DFT results

At the HSE06 on r²SCAN geometries level, an O atom (neighbours Ga at 1.94 Å (which has 5 O), Zn at 2.14 Å (5 O), In at 2.17 Å (5 O), In at 2.49 Å (3 O); 3.24 Å from the defect) at an O vacancy with one H 2.7 Å away (charge 0; as H on metal; the missing O was bonded to 1 In, 1 Ga and 1 Zn; the metals nearest to the vacant site are In at 2.0 Å, Zn at 2.1 Å, Zn at 2.3 Å, Zn at 3.1 Å and In at 3.2 Å) in amorphous InGaZnO4 (remark: a learned potential made the glass; the structure isn't a minimum in HSE06; it may ionize in a larger cell; this form is never the stable one in HSE06) shows a s-projected atomic spin population (PAW sphere) of 0.005 electrons and an atomic p spin population (PAW sphere) of 0.032 electrons.